Simulation summary

compound; space group; system; theory; remark; cell spin magnetic moment [Bohr magnetons]
Li₂NbAsO₆; #146; point defect Mo_Nb, 1-in-4 replacement; HSE06@PBE; doubtful; 1